Calculated properties

r2SCAN+rVV10 run on CsLiZnTe2 [I-4m2, no. 119] finished: cell volume per atom = 31 A^3/atom
r2SCAN run on VRhAs [Pnma, no. 62] finished: largest on-site spin moment (sphere-integrated) = 1.98 μB, energy by which the best altermagnetic configuration is favored over the best non-altermagnetic one = -74 meV per magnetic atom
r2SCAN+rVV10 run on Rb2KSn2Cl7 [C2/m] finished: ΔE_f = -1.7 eV atom⁻¹
r2SCAN run on HfZrO [P3m1, no. 156] finished: L* value = 76, a* value = 0.00, b* (CIELAB color) = 3, CIELAB chroma C* = 3
r2SCAN+U run on Sr2MnSnO6 [Fm-3m, no. 225] finished: Sn-site field-gradient asymmetry parameter = 0.00, V_zz at the O nucleus = 11.1 ×10²¹ V/m², O-site field-gradient asymmetry parameter = 0.00, magnitude of e²qQ/h at the O site = 6.85 MHz, highest-frequency O NQR line = 2.05 MHz
r2SCAN run on Ti3C2Sb [P63/mmc, no. 194] finished: V_zz at the C nucleus = 0.35 ×10²¹ V/m², C-site field-gradient asymmetry parameter = 0.00, V_zz at the Sb nucleus = -26.6 ×10²¹ V/m², Sb-site field-gradient asymmetry parameter = 0.00, magnitude of e²qQ/h at the Sb site = 349 MHz, highest-frequency Sb NQR line = 105 MHz
r2SCAN run on Eu3MoO6 [R-3, no. 148] finished: magnetic moment per atom = 2.1 μB/atom
r2SCAN run on Ir2VAl [P4/mmm] finished: plasma frequency ω_p = 4.85 eV, r.m.s. Fermi speed = 5.75 ×10⁵ m/s, ρλ = 13.1 ×10⁻¹⁶ Ω m², lowest plasma frequency ω_p = 3.80 eV, maximum plasma energy ħω_p = 6.45 eV, resistivity × MFP along the best axis = 8.06 ×10⁻¹⁶ Ω m²
r2SCAN+U run on CoPtO4 [Fdd2, no. 43] finished: volume magnetization μ_0M = 0.20 T, P(E_F) = -97 %
r2SCAN run on Sc2MgIn3 [Cmmm, no. 65] finished: V_zz at the Sc nucleus = 0.38 ×10²¹ V/m², Sc-site field-gradient asymmetry parameter = 0.19, magnitude of e²qQ/h at the Sc site = 2.03 MHz, highest-frequency Sc NQR line = 0.433 MHz, V_zz at the Mg nucleus = 1.05 ×10²¹ V/m², Mg-site field-gradient asymmetry parameter = 0.82
r2SCAN+rVV10 run on BiCu2Te3 [Cc, no. 9] finished: DOS-weighted average of E − E_F over occupied Te 5s states = -11.35 eV, 5p orbital population per Te atom (occupied states) = 4.5, DOS-weighted average of E − E_F over occupied Te 5p states = -2.96 eV
r2SCAN run on La5ZnSn2 [I4/mcm] finished: 5d orbital population per La atom (occupied states) = 2.3, DOS-weighted average of E − E_F over occupied La 5d states = -1.41 eV, 4f orbital population per La atom (occupied states) = 0.1, DOS-weighted average of E − E_F over occupied La 4f states = -1.00 eV, 3d orbital population per Zn atom (occupied states) = 9.9, DOS-weighted average of E − E_F over occupied Zn 3d states = -6.85 eV
r2SCAN run on La2Ni3PdGa4 [P-4m2, no. 115] finished: bandwidth of hyperbolic dispersion = 0.00 eV, mean imaginary part of the interband dielectric function from 800 to 2500 nm = 39
r2SCAN run on half-Heusler CoMnTe finished: electronic DOS at the Fermi energy = 0.41 per eV per atom
r2SCAN run on ThTiAsO [P4/nmm, no. 129] finished: abs(m_spin) on Ti (SOC) = 0.55 μB
r2SCAN run on HfO2 [P21212, no. 18] finished: m_e* (DOS) = 1.3 m_0, conduction band effective density of states N_c at 300 K = 3.9e+19 per cm³, energy of the next conduction band above the lowest one = 0.66 eV, m_h* = 2.5 m_0, effective hole mass for density of states calculations = 3.1 m_0, effective DOS N_v (T = 300 K) = 1.4e+20 per cm³
r2SCAN run on Co3Ni7 [C2/m, no. 12] finished: density ρ = 9.21 g cm⁻³
HSE06 run on Cu3VSe2S2 [Cmm2, no. 35] finished: calculated energy band gap = 1.8 eV
r2SCAN+rVV10 run on Hf4SiTe5 [C2/m, no. 12] finished: ΔE_f = -0.9 eV atom⁻¹
r2SCAN run on Pd2PtBi [P4/mmm, no. 123] finished: mean imaginary part of the interband dielectric function from 800 to 2500 nm = 20
r2SCAN run on YCo4Ge6 [I-42m, no. 121] finished: L* value = 77, a* value = -1, b* (CIELAB color) = 2, CIELAB chroma C* = 2
r2SCAN+rVV10 run on C12H8CuN2O4 [Cc, no. 9] finished: hole effective mass along the a axis = 20 m_0
r2SCAN run on Nb4C2SbS [P-6m2] finished: Nb 4d projected DOS at the Fermi level (states/eV per Nb atom) = 0.72, C 2p projected DOS at the Fermi level (states/eV per C atom) = 0.072, Sb 5s projected DOS at the Fermi level (states/eV per Sb atom) = 0.022, Sb 5p projected DOS at the Fermi level (states/eV per Sb atom) = 0.31, S 3p projected DOS at the Fermi level (states/eV per S atom) = 0.097
r2SCAN+rVV10 run on SnAs2Te4 [Cmcm, no. 63] finished: volume-normalised absorption cross-section of a small spherical particle in water over 400–700 nm = 8.6 μm²/μm³, volume-normalised absorption cross-section of a small spherical particle in water over 700–1350 nm = 1.8 μm²/μm³